Calculated properties

copper dialuminide (CuAl2) (space group I4/mcm, no. 140), unsupported (101) film with a thickness of 0.75 nm, made, 12 atomic layers thick, terminated on each side by Al 0.34 Å above the next Cu plane before relaxation, ordered top-side N adsorption at 4.3×10¹⁴ atoms/cm²; r2SCAN (remark: not checked against measurements; partly reconstructed from the ideal cut); adsorption energy per N atom (against ½ N2, negative if bound, without zero-point energy): -0.84 eV